DFT results

InVC2 (P3m1, No. 156), neutral In vacancy (Vac_In), 36-atom cell by DFT (PBEsol) => average outward displacement of the defect's nearest neighbors 0.130 Å, maximum host-atom displacement 0.558 Å